## cubic O3PbTi in Pm-3m, #221
PBEsol results
bulk modulus: 192 GPa
observed: O3PbTi (tetragonal perovskite, P4mm): bulk modulus 88 GPa (single crystal, Brillouin light scattering)

## zinc-blende InAs in F-43m, -4.5% biaxial strain in the (001) plane, other dimensions held
GFN1-xTB (tight binding) results
strain energy: 44.62 meV/atom
mean in-plane stress σ∥ (positive = tensile): -6.293 GPa

## rhombohedral ClKPTi in R3m, #160
LDA results
Fermi velocity averaged over the Fermi surface: 1.000 10⁵ m/s
maximum local spin moment: 0.631 μ_B

## monoclinic As2Ga2In2PSb in C2, #5, +1.5% uniaxial strain parallel to [010]
PBE results
cell volume per atom: 27.4 A^3/atom

## trigonal GaIn3Se4 in P3m1, #156
PET-OMAD-S+D3(BJ) (machine-learned potential) results
ΔEf: -0.43 eV atom⁻¹

## monoclinic Al2GaInN4 in Pm, #6
WC results
calculated electronic band gap: 1.62 eV

## ClNZr, atomically thin sheet, +0.75% in-plane uniaxial strain perpendicular to the shortest lattice vector
LDA results
strain energy: 0.438 meV/atom
uniaxial stress (tension positive): 1.013 N/m

## monoclinic CN4Ti5 in C2/m, #12
MACE-MPA-0 (machine-learned potential) results
minimum optical phonon frequency ω_min at the Γ point (imaginary modes negative): 176.3 1/cm